Simulation summary

orthorhombic Cu1 Ru6 Ta5 [Immm], (001) surface plane, film thickness 13.1 Å | r2SCAN+D3(BJ)+SOC (remark: doubtful: it includes the strain energy of another functional's geometry) | surface energy: 3.10 J/m²